First-principles data

tetragonal Ba2Bi2O5 in P4/mmm; GGA-PBEsol; volume 17.8 Å³ per atom
monoclinic K2Cd2OSe2 in C2/m, -1.5% biaxial strain in the (010) plane; GGA-PBEsol; volume 24.3 Å³ per atom